amorphous oxide with a metal composition of In:Ga:Zn = 1:1:4, Zn atom (bonded to 4 O; to 3 O without the defect; 2.59 Å from the defect) at an O vacancy holding two H (charge +2; as one H on metal and a hydroxyl; the missing O was bonded to 1 In, 1 Ga and 2 Zn; nearest metals Ga at 1.9 Å, Zn at 2.0 Å, In at 2.6 Å, Ga at 3.3 Å and Zn at 3.5 Å) | LAK on r2SCAN geometries (remark: such values missed their lab check; a learned potential made the glass; the structure isn't a minimum in HSE06) | ⁶⁷Zn C_Q: -27.2 MHz
non-crystalline In-Zn oxide of metal composition In:Zn = 1:2, Zn atom (bonded to 4 O at 1.94 to 2.01 Å) (the lower in coupling of 2 such), undefected host, quenched structure no. 7 | HSE06 on r2SCAN geometries (remark: such values missed their lab check; a learned potential made the glass) | ⁶⁷Zn C_Q: -16.1 MHz
amorphous oxide with a metal composition of In:Ga:Zn = 1:3:6, Zn atom (bonded to 4 O; 3.26 Å from the defect) at interstitial H (charge +1; as a hydroxyl; nearest metals Zn at 2.2 Å, Zn at 2.4 Å, Ga at 2.4 Å, In at 2.7 Å and Zn at 2.8 Å) | r²SCAN (remark: such values missed their lab check; a learned potential made the glass) | ⁶⁷Zn C_Q: 22.3 MHz | asymmetry parameter of the nuclear quadrupole interaction: 0.82
amorphous oxide with a metal composition of In:Ga:Zn = 3:2:1, Zn atom (bonded to 4 O; 3.99 Å from the defect) at an O vacancy holding one H (charge -1; as H on metal; the missing O was bonded to 2 In, 1 Ga and 1 Zn; nearest metals Ga at 1.9 Å, Zn at 2.1 Å, In at 2.2 Å, In at 2.4 Å and In at 3.6 Å) | r²SCAN (remark: such values missed their lab check; a learned potential made the glass; it may ionize in a larger cell; metals trap two of the electrons, and in HSE06 such forms are almost never as stable as charge +1) | ⁶⁷Zn C_Q: 22.6 MHz | asymmetry parameter of the nuclear quadrupole interaction: 0.10
amorphous oxide with a metal composition of In:Ga:Zn = 1:1:2, Zn atom (bonded to 4 O; 3.30 Å from the defect) at an O vacancy holding two H (charge 0; as two H on metals; the missing O was bonded to 1 Ga and 2 Zn; nearest metals Ga at 1.9 Å, Zn at 1.9 Å, Zn at 2.1 Å, Zn at 3.1 Å and Ga at 3.3 Å) | r²SCAN (remark: such values missed their lab check; a learned potential made the glass; the sign means little, as η is near 1) | ⁶⁷Zn C_Q: 12.0 MHz | asymmetry parameter of the nuclear quadrupole interaction: 0.90
amorphous oxide with a metal composition of In:Ga:Zn = 4:1:1, Zn atom (bonded to 4 O at 1.90 to 2.05 Å), undefected host, quenched structure no. 6 | HSE06 on r2SCAN geometries (remark: such values missed their lab check; a learned potential made the glass) | ⁶⁷Zn C_Q: -15.4 MHz
a-InGaZnO4, Zn atom (bonded to 3 O; to 4 O without the defect; 1.72 Å from the defect) at an O vacancy holding one H (charge -1; as H on metal; the missing O was bonded to 1 In, 1 Ga and 1 Zn; nearest metals Zn at 1.7 Å, In at 1.9 Å, Ga at 2.3 Å, Ga at 2.6 Å and Ga at 3.1 Å) | LAK on r2SCAN geometries (remark: such values missed their lab check; a learned potential made the glass; it may ionize in a larger cell; metals trap two of the electrons, and in HSE06 such forms are almost never as stable as charge +1) | ⁶⁷Zn C_Q: 11.0 MHz
non-crystalline In-Zn oxide of metal composition In:Zn = 1:5, Zn atom (bonded to 4 O; to 5 O without the defect; 2.56 Å from the defect) at an O vacancy holding two H (charge 0; as two H on metals; the missing O was bonded to 4 Zn; nearest metals Zn at 1.7 Å, Zn at 2.0 Å, Zn at 2.1 Å, Zn at 2.6 Å and In at 3.1 Å) | r²SCAN (remark: such values missed their lab check; a learned potential made the glass) | ⁶⁷Zn C_Q: -25.4 MHz | asymmetry parameter of the nuclear quadrupole interaction: 0.69
amorphous oxide with a metal composition of In:Ga:Zn = 1:3:2, Zn atom (bonded to 4 O; 2.87 Å from the defect) at interstitial H (charge +1; as a hydroxyl; nearest metals Ga at 2.4 Å, In at 2.6 Å, Ga at 2.7 Å, Zn at 2.9 Å and Ga at 3.2 Å) | r²SCAN (remark: such values missed their lab check; a learned potential made the glass) | ⁶⁷Zn C_Q: 13.8 MHz | asymmetry parameter of the nuclear quadrupole interaction: 0.24
non-crystalline Ga-Zn oxide of metal composition Ga:Zn = 1:1, Zn atom (neighbours O at 1.91, 1.98, 2.00 and 2.04 Å; nearest metal Ga at 3.11 Å; 2.27 Å from the defect) at interstitial H (charge +1; as a hydroxyl; nearest metals Zn at 2.3 Å, Ga at 2.3 Å, Zn at 2.4 Å, Ga at 2.6 Å and Ga at 2.6 Å) | HSE06 on r2SCAN geometries (remark: such values missed their lab check; a learned potential made the glass) | ⁶⁷Zn C_Q: -22.9 MHz | asymmetry parameter of the nuclear quadrupole interaction: 0.22
amorphous Ga-Zn oxide (Ga:Zn = 2:1), Zn atom (bonded to 4 O; 3.55 Å from the defect) at interstitial H (charge -1; as H on metal; nearest metals Zn at 1.6 Å, Ga at 1.9 Å, Ga at 2.9 Å, Ga at 2.9 Å and Ga at 3.0 Å) | LAK on r2SCAN geometries (remark: such values missed their lab check; a learned potential made the glass; usually not the lowest form at this charge) | ⁶⁷Zn C_Q: -11.4 MHz
amorphous Ga-Zn oxide (Ga:Zn = 1:2), Zn atom (bonded to 4 O; 3.75 Å from the defect) at an O vacancy holding one H (charge +1; as H on metal; the missing O was bonded to 1 Ga and 2 Zn; nearest metals Ga at 1.7 Å, Zn at 1.9 Å, Zn at 3.3 Å, Zn at 3.3 Å and Ga at 3.3 Å) | LAK on r2SCAN geometries (remark: such values missed their lab check; a learned potential made the glass) | ⁶⁷Zn C_Q: 30.5 MHz
non-crystalline In-Zn oxide of metal composition In:Zn = 1:3, Zn atom (bonded to 5 O; to 4 O without the defect; 2.68 Å from the defect) at interstitial H (charge -1; as a hydroxyl; nearest metals Zn at 2.4 Å, Zn at 2.7 Å, Zn at 2.7 Å, In at 2.8 Å and In at 2.9 Å) | r²SCAN (remark: such values missed their lab check; a learned potential made the glass; it may ionize in a larger cell; metals trap two of the electrons, and in HSE06 such forms are almost never as stable as charge +1; includes a lasting rearrangement of the glass) | ⁶⁷Zn C_Q: 20.7 MHz | asymmetry parameter of the nuclear quadrupole interaction: 0.36
non-crystalline Ga-Zn oxide of metal composition Ga:Zn = 1:5, Zn atom (bonded to 4 O; 2.30 Å from the defect) at an O vacancy (charge 0; the missing O was bonded to 1 Ga and 3 Zn; nearest metals Ga at 1.4 Å, Zn at 1.7 Å, Zn at 2.0 Å, Zn at 2.3 Å and Zn at 3.4 Å) | LAK on r2SCAN geometries (remark: such values missed their lab check; a learned potential made the glass; the sign means little, as η is near 1) | ⁶⁷Zn C_Q: 21.8 MHz
amorphous In-Zn oxide (In:Zn = 1:1), Zn atom (bonded to 4 O; 3.73 Å from the defect) at an O vacancy (charge 0; the missing O was bonded to 1 In and 2 Zn; nearest metals Zn at 1.4 Å, Zn at 1.7 Å, In at 1.9 Å, Zn at 3.4 Å and Zn at 3.5 Å) | HSE06 on r2SCAN geometries (remark: such values missed their lab check; a learned potential made the glass) | ⁶⁷Zn C_Q: 23.5 MHz
amorphous oxide with a metal composition of In:Ga:Zn = 5:1:6, Zn atom (bonded to 4 O; 3.74 Å from the defect) at an O vacancy with one H 2.7 Å away (charge -1; as H on metal; the missing O was bonded to 1 In, 1 Ga and 1 Zn; the metals nearest to the vacant site are Ga at 1.6 Å, Zn at 1.7 Å, In at 2.3 Å, Zn at 3.2 Å and Zn at 3.7 Å) | r²SCAN (remark: such values missed their lab check; a learned potential made the glass; it may ionize in a larger cell; metals trap two of the electrons, and in HSE06 such forms are almost never as stable as charge +1) | ⁶⁷Zn C_Q: 28.3 MHz | asymmetry parameter of the nuclear quadrupole interaction: 0.48
amorphous oxide with a metal composition of In:Ga:Zn = 2:1:3, Zn atom (neighbours O at 1.88, 1.92, 2.10 and 2.11 Å; nearest metal Zn at 2.76 Å; 2.46 Å from the defect) at interstitial H (charge +1; as a hydroxyl; nearest metals Zn at 2.4 Å, Zn at 2.5 Å, Zn at 2.6 Å, Ga at 2.9 Å and Zn at 3.2 Å) | LAK on r2SCAN geometries (remark: such values missed their lab check; a learned potential made the glass; includes a lasting rearrangement of the glass) | ⁶⁷Zn C_Q: -33.7 MHz | asymmetry parameter of the nuclear quadrupole interaction: 0.56
amorphous oxide with a metal composition of In:Ga:Zn = 2:1:2, Zn atom (bonded to 3 O; to 4 O without the defect; 2.31 Å from the defect) at an O vacancy (charge 0; the missing O was bonded to 2 In and 1 Zn; nearest metals In at 1.9 Å, Zn at 2.3 Å, Zn at 2.6 Å, In at 2.7 Å and Zn at 3.2 Å) | r²SCAN (remark: such values missed their lab check; a learned potential made the glass; it may ionize in a larger cell) | ⁶⁷Zn C_Q: 49.0 MHz | asymmetry parameter of the nuclear quadrupole interaction: 0.24
amorphous oxide with a metal composition of In:Ga:Zn = 1:4:1, Zn atom (neighbours O at 1.84, 1.85 and 1.98 Å; nearest metal In at 3.07 Å; 3.83 Å from the defect) at an O vacancy (charge +2; the missing O was bonded to 1 In and 2 Ga; nearest metals Ga at 2.1 Å, In at 2.1 Å, Ga at 2.6 Å, Ga at 3.0 Å and In at 3.5 Å) | LAK on r2SCAN geometries (remark: such values missed their lab check; a learned potential made the glass) | ⁶⁷Zn C_Q: 47.7 MHz | asymmetry parameter of the nuclear quadrupole interaction: 0.70
non-crystalline In-Zn oxide of metal composition In:Zn = 2:1, Zn atom (bonded to 5 O; 3.85 Å from the defect) at interstitial H (charge +1; as a hydroxyl; nearest metals Zn at 2.4 Å, In at 2.6 Å, In at 2.8 Å, In at 2.8 Å and In at 3.4 Å) | r²SCAN (remark: such values missed their lab check; a learned potential made the glass; includes a lasting rearrangement of the glass) | ⁶⁷Zn C_Q: -15.6 MHz | asymmetry parameter of the nuclear quadrupole interaction: 0.39
amorphous oxide with a metal composition of In:Ga:Zn = 1:2:1, Zn atom (bonded to 4 O at 1.88 to 2.11 Å), undefected host, quenched structure no. 8 | HSE06 on r2SCAN geometries (remark: such values missed their lab check; a learned potential made the glass; the sign means little, as η is near 1) | ⁶⁷Zn C_Q: 24.3 MHz
non-crystalline Ga-Zn oxide of metal composition Ga:Zn = 5:1, Zn atom (bonded to 5 O at 1.89 to 2.44 Å), undefected host, quenched structure no. 3 | r²SCAN (remark: such values missed their lab check; a learned potential made the glass) | ⁶⁷Zn C_Q: -28.1 MHz | asymmetry parameter of the nuclear quadrupole interaction: 0.81